{"formula": "forsterite (Mg2SiO4)", "sg": "Pnma", "xc": "DFT-r2SCAN", "Frohlich binding (hole) [meV]": 379, "Frohlich binding (electron) [meV]": 158}